thermal atomic layer deposition of rhodium on Rh(111) from rhodium acetylacetonate (Rh(acac)3) and H2O, doses: 10 Pa for 2 s then 100 Pa for 10 s, with 5 s purges, acac: acetylacetonate
functional: a mean-field microkinetic model on r²SCAN+rVV10//rev-vdW-DF2 (worse than guessing on published processes)
remark: this model missed its lab check; the model has no sink for the precursor's carbon, so any that stays limits growth; the slab's lower magnetic state isn't used; self-limited growth
net Rh growth per cycle (400 °C): 0.87 atoms/nm²

RhSi thermal ALD with sequential Rh(CH2CHCH2)3, SiHCl3 and H2 pulses on Si-terminated RhSi(011) (MnP-type cell with b < a < c), doses: 10 Pa for 2 s then 100 Pa for 10 s then 100 Pa for 10 s, with 5 s purges
functional: a mean-field microkinetic model on RPBE//rev-vdW-DF2 (worse than guessing on published processes)
remark: this model missed its lab check; growth from the precursor alone may be false; the precursor already loosens a ligand as it lands; the model has no sink for the precursor's carbon, so any that stays limits growth; no growth of RhSi; that may be false, as this functional puts deposition too far uphill; not yet steady
net Rh growth per cycle (100 °C): 0.052 atoms/nm²
net Si growth per cycle (100 °C): 0.00 atoms/nm²